{"compound": "bare monoclinic ZrO2(-111)", "system": "Cl atom (bonded to 3 F, and to O of the surface) of intact adsorbed ClF3, coverage 0.75 per nm²", "method": "r2SCAN ΔSCF on r2SCAN+rVV10 geometries", "remark": "not checked against measurements; at best metastable, as a reacted form is lower", "initial-state Cl 2p3/2 chemical shift referenced to Cl bonded to 3 F atoms in the free ClF3 molecule [eV]": -1.23}